| Compound | Symmetry | Case | Functional | Result | experimental value |
|---|---|---|---|---|---|
| K2PdBr4 | I4/mmm | - | r2SCAN+rVV10 | density 3.90 g/cm^3; cohesive energy (E_coh) 3.04 eV atom⁻¹; density of states at the Fermi level 0.191 per eV per atom | K2PdBr4 (P4/mmm): density = 3.559 g/cm³ |
| RhNbO4 | I41md, no. 109 | - | r2SCAN meta-GGA | V/N 11 Å^3/atom | - |
| rubidium fluosilicate | Fm-3m, no. 225 | - | HSE06 hybrid DFT | calculated energy band gap 9.6 eV | - |
| cinnabar-type mercury oxide | - | - | r2SCAN+D4 | formation enthalpy -0.4 eV atom⁻¹ | formation enthalpy = -90.5 kJ/mol (yellow, hexagonal) |
| Rb4F7 | I23, no. 197 | - | r2SCAN meta-GGA | K_0 26 GPa | - |
| RaCd2As2 | Pnma, no. 62 | - | HSE06 hybrid DFT | calculated energy band gap 0.5 eV | - |
| Cr5V3O16 | P1, no. 1 | - | r2SCAN+U | V/N 10 Å^3/atom | - |
| RbBeAuS2 | Cccm, no. 66 | - | r2SCAN meta-GGA | density 5.13 g/cm^3; signed distance to the hull of all other phases (positive above) 31 meV/atom; cohesive energy (E_coh) 3.76 eV atom⁻¹ | - |
| protactinium(V) oxide | R-3m, no. 166 | - | r2SCAN meta-GGA | V/N 14 Å^3/atom | - |
| Ba2CaUO6 | P21/c | - | DFT (PBE) | V/N 17 Å^3/atom | - |
| BaBeO2 | I4/mcm, no. 140 | - | r2SCAN+rVV10 | net magnetization 0.0 μ_B/atom | - |
| TlCuCoWO6 | P-1, no. 2 | - | r2SCAN+U | density 7.26 g/cm^3 | - |
| Cs2NaIrI6 | Fm-3m, no. 225 | - | G0W0 with spin-orbit coupling | calculated energy band gap 2.2 eV | - |
| Ca2TiVO6 | P21/c, no. 14 | - | r2SCAN+U | formation enthalpy -3.2 eV atom⁻¹ | - |
| MgH4TeO6 | P1 | - | r2SCAN+rVV10 | calculated energy band gap 3.7 eV | - |
| YbLuO3 | R3c, no. 161 | - | HSE06 hybrid DFT | calculated lowest direct bandgap 4.96 eV | - |
| Li2ReO3 | R-3c | - | r2SCAN meta-GGA | density 7.82 g/cm^3; signed distance to the hull of all other phases (positive above) 109 meV/atom; cohesive energy (E_coh) 5.02 eV atom⁻¹ | - |
| AgLuAu2F6 | P-1 | - | r2SCAN meta-GGA | V/N 20 Å^3/atom | - |
| ThPb | P6322, no. 182 | - | r2SCAN meta-GGA | density 11.46 g/cm^3; signed distance to the hull of all other phases (positive above) 210 meV/atom; cohesive energy (E_coh) 4.65 eV atom⁻¹; density of states at the Fermi level 0.84 per eV per atom | ThPb (tetragonal, related to α-ThSi2, I41/amd): density = 12.51 g/cm³ (X-ray density, X-ray powder diffraction) |
| Li3Al | Cmcm, no. 63 | treated as non-magnetic | DFT (PBE) | calculated energy band gap 0.0 eV | - |
| ordered Sr0.5Ca0.5O | I41/amd, no. 141 | gap: HSE06 | the Bethe-Salpeter equation (on r2SCAN's bands, from HSE06's gap) | first bright exciton energy (based on the HSE06 gap) 4.50 eV | - |
| Rb4CO2(C2O4)2 | P2/m, no. 10 | gap: HSE06, wavelength: 589, thickness: 500 | r2SCAN meta-GGA | calculated Kane parameter E_p for the transition across the lowest direct bandgap 0.00 eV | - |
| LiAlP2 | C2221, no. 20 | - | r2SCANh | density 2.24 g/cm^3 | - |
| SrYb4O5 | R-3m | - | r2SCAN meta-GGA | V/N 14 Å^3/atom | - |